## CuMnAu2O6 (C2/c)
r2SCAN+U results
formation energy: -0.71 eV/atom

## BaFeAl3 (Pm-3m)
r2SCAN results
formation energy: -0.17 eV/atom

## La2PdPt3Zn4 (P-4m2)
r2SCAN results
formation energy: -0.85 eV/atom

## Ti2NbPt (Ama2)
r2SCAN results
formation energy: -0.65 eV/atom

## Sc3NiAg (Fmmm)
r2SCAN results
formation energy: -0.24 eV/atom

## Ti5Rh4Ga (P4/mmm)
r2SCAN results
formation energy: -0.70 eV/atom

## NaLiBeF4 (Pnma)
r2SCAN results
formation energy: -3.29 eV/atom

## LaAgO3 (Pbcm)
r2SCAN results
formation energy: -1.99 eV/atom

## Hf4CoGe (I422)
r2SCAN results
formation energy: -0.41 eV/atom

## InBr (I41/amd)
r2SCAN+rVV10 results
formation energy: -0.74 eV/atom
observed: InBr (Cmcm): formation enthalpy = -173.8 kJ/mol (298 K)

## La3AgAu (Cmcm)
r2SCAN results
formation energy: -0.45 eV/atom

## Mg2Zn2Sn (Cmmm)
r2SCAN results
formation energy: -0.07 eV/atom

## Cu2V3Sb(PO4)6 (P1)
r2SCAN+U results
formation energy: -2.24 eV/atom

## MgRh4ZnAl2 (P4/mmm)
r2SCAN results
formation energy: -0.88 eV/atom

## La4SnBi2Se (P2/m)
r2SCAN+rVV10 results
formation energy: -1.44 eV/atom

## K2Ag3Cl8 (P4/mmm)
r2SCAN+rVV10 results
formation energy: -1.10 eV/atom

## Fr2HfSe3 (Cmcm)
r2SCAN+rVV10 results
formation energy: -1.58 eV/atom

## SnS (P212121)
r2SCAN+rVV10 results
formation energy: -0.50 eV/atom
observed: SnS (Pnma): formation enthalpy = -100 kJ/mol (298 K)

## Ba2AgAu4Sb3 (P-4m2)
r2SCAN+rVV10 results
formation energy: -0.63 eV/atom

## PdGa4Al (I4/mcm)
r2SCAN results
formation energy: -0.26 eV/atom

## La2MgIn (Pmmm)
r2SCAN results
formation energy: -0.39 eV/atom

## La4AgGaO (Cmcm)
r2SCAN results
formation energy: -1.12 eV/atom

## Rb3Na2GaF9 (P-3m1)
r2SCAN results
formation energy: -2.83 eV/atom

## AgInF5 (Immm)
r2SCAN results
formation energy: -2.10 eV/atom